formula; symmetry; system; method; remark; result
HZO; Pc; vacancy-Sr pair (V_O–Sr_Hf), polar orthorhombic phase, Hf and Zr in alternate (001) planes, charge +1, spin 1/2, on the O site with 2 Hf and 1 Zr at a mean 2.11 Å, about C1 symmetry, nucleus: O with 2 Zr at 2.07 to 2.09 Å, 1 O at 2.20 Å, 1 Sr at 2.65 Å and 1 Hf at 2.83 Å, with the most spin; PBEsol on HSE06 geometries; this charge is never the stable one; "isotropic hyperfine parameter a for ¹⁷O -32.9 MHz; anisotropic ¹⁷O hyperfine coupling constant b (A∥ = a + 2b) -63.9 MHz; ¹⁷O C_Q -6.71 MHz; atomic spin population (Voronoi partitioning) 0.420 electrons"
NH₂/NH-terminated β-Si₃N₄(0001) (6.0 NH₂ nm⁻², 6.0 NH nm⁻²); -; band of the symmetric C-H stretch of CH2 bonded to C and Ru (2 modes per cell) at the reacting site after the step Ru(dmbd)(CO)3 → Ru(dmbd)(CO)2* + CO (dmbd = 2,3-dimethylbutadiene), 1.5 nm² cell; rev-vdW-DF2; "not checked against measurements; the product may have lower forms"; surface-normal component of the infrared intensity per cell 22 km/mol
one H2 molecule on free-standing monolayer 1H-MoTe2 with one Te vacancy in the upper face; -; in its physisorption well on the upper side; r2SCAN+rVV10; the molecule can also react with the sheet; "maximum atomic displacement Δr_max within the membrane 0.00 Å; total m_spin 0.00 Bohr magnetons"
reaction Rh(acac)(cod)* → Rh(CH3C(O)CHC(CH2)O)(cod)* + H* on Rh(211) precovered with 5.6 CH3 per nm²; -; 1.78 nm² cell, acac: acetylacetonate, cod: 1,5-cyclooctadiene; RPBE//rev-vdW-DF2; -; apparent activation energy relative to the gas-phase reactant 4.21 eV
gallium vacancy near the heterointerface of pseudomorphic Al₀.₂₅Ga₀.₇₅N grown on GaN(0001); -; 3.6 Å into the GaN from interface 1, the Ga face, (0001), of GaN against Al0.25Ga0.75N, at a site bonded to 4 N; r2SCAN; "one site in one model; a broken-symmetry spin state; the same calculation in HSE06 missed its lab check"; U_eff (q = 0) 0.89 eV
amorphous In-Zn oxide (In:Zn = 1:1); -; "O atom (bonded to 4 In; 2.73 Å from the defect) at an O vacancy holding two H (charge 0; as two H on metals; the missing O was bonded to 2 In and 2 Zn; nearest metals Zn at 2.0 Å, In at 2.1 Å, Zn at 2.5 Å, In at 2.7 Å and In at 3.4 Å)"; LAK on r2SCAN geometries; "such values missed their lab check; a learned potential made the glass; the structure isn't a minimum in HSE06"; C_Q(¹⁷O) -2.28 MHz
an O vacancy near the interface of amorphous Al2O3 on amorphous SiO2; -; 1.2 Å into the amorphous Al2O3 from interface 1; TASK; "one site in one model; includes a wider rearrangement of the stack; an unsure charge correction; a lower structure may be missing; the same calculation in HSE06 missed its lab check"; (+2/0) charge transition level above the a-Al₂O₃ VBM 3.79 eV
diamond (carbon); -; substitutional Co, charge 0, spin 1/2, about C2v symmetry, nucleus: C with 3 C at 1.48 to 1.52 Å and 1 Co at 1.73 Å, 1.73 Å from the atom with the most spin, mean of 2 alike; r2SCAN on HSE06 geometries; in a test radical the isotropic part was over 25% off the all-electron value; "isotropic ¹³C hyperfine coupling constant 28.4 MHz; ¹³C anisotropic hyperfine parameter b (A∥ = a + 2b) 20.0 MHz"
a bilayer of GaSe-type GaInS2 (S-Ga-In-S from the bottom) on SnSe2 in AbC AbbA stacking; -; sites lettered from the bottom, anions in capitals, strained to a common lattice; r2SCAN+rVV10; not checked against measurements; "valence band maximum at 0.24 of the way from Γ to M relative to the upper vacuum level -6.519 eV; layer-projected weight of the valence band maximum (VBM) on layer 1 from the bottom 100 %; layer-projected weight of the valence band maximum (VBM) on layer 2 from the bottom 0.00 %; vacuum-aligned CBM at M (top-side vacuum reference) -5.475 eV; layer-resolved CBM weight (layer 1, numbered bottom to top) 96 %; layer-resolved CBM weight (layer 2, numbered bottom to top) 4 %"
bilayer of MoSiGeN4 (N-Si-N-Mo-N-Ge-N from the bottom) on WSi2N4 sliding from AbBcBbA BaAcAaB to AbBcBbA CbBaBbC stacking; -; sites lettered from the bottom, anions in capitals, strained to a common lattice; r2SCAN+rVV10; not checked against measurements; "unit-cell parameter 2.917 Å; WSi₂N₄ layer biaxial strain 0.76 %; biaxial strain of the MoSiGeN4 (N-Si-N-Mo-N-Ge-N from the bottom) layer -0.85 %; magnitude of the vacuum-level difference across a freestanding MoSiGeN₄ layer on this lattice 0.576 V; change in electrostatic potential difference across the slab (vacuum above minus vacuum below) 0.8 mV; switchable out-of-plane polarization P_2D (half the absolute change in dipole per area) 0.003 pC/m"
hydroxylated α-cristobalite SiO₂(101) (single silanols, 4.9 OH/nm²); -; band of the antisymmetric C-H stretch of CH3 bonded to C (4 modes per cell) at the reacting site after the step O-SiMe3* + SiH2(NEt2)2 → O-SiH2(NEt2)* + SiMe3(NEt2) (earlier: SiMe3(NMe2) binds at O-H and loses NMe2 as HNMe2), 1.6 nm² cell; r2SCAN+rVV10; "such values missed their lab check in r2SCAN+rVV10; the product may have lower forms"; "harmonic frequency ω of the band's lowest-frequency mode 3091 cm-1; highest harmonic frequency in the band 3104 cm-1"
adsorbate-free Pd(111) surface; -; ordered monolayer of the phosphonic acid C6H7O3P (R-PO(OH)2 → RPO3H* + ½ H2, R = phenyl), 5.09 molecules per nm², 2 per cell; BEEF-vdW on rev-vdW-DF2 geometries; "not checked against measurements; r2SCAN+rVV10's magnetism here may be an artefact; without spin, though the layer may be magnetic"; energy change per molecule on reaction of the gas with the uncoated surface (negative if energy is released) -0.38 eV